{"formula": "orthorhombic Sr₄CN₄", "sg": "Pnma", "xc": "r2SCAN+rVV10", "energy of formation [eV/atom]": -0.89}
{"formula": "monoclinic P₂Te₃", "sg": "P2₁/c", "xc": "r2SCAN+rVV10", "energy of formation [eV/atom]": 0.12}